Calculated properties

Compound  Symmetry  Method  Result  observed
AlC3Ta4 MAX phase  -  r2SCAN meta-GGA  heat of formation -0.66 eV per atom  -
H2O9Si2Zn4  Cm  HSE06 hybrid DFT  theoretical direct gap Eg^dir 5.27 eV  -
Ni3P (trinickel phosphide)  Pm-3m  r2SCAN meta-GGA  volumetric mass density 8.25 g/cm3; energy above the lowest-energy combination of other phases 203 meV per atom; cohesion energy 4.57 eV per atom; Fermi-level density of states 0.83 per eV per atom  Ni3P (I-4): density = 7.66 g/cm³ (X-ray)
thorium magnesium silicide (ThMgSi2)  I41/amd  r2SCAN meta-GGA  volumetric mass density 6.29 g/cm3; energy above the lowest-energy combination of other phases -7 meV per atom; cohesion energy 4.77 eV per atom; Fermi-level density of states 0.60 per eV per atom  -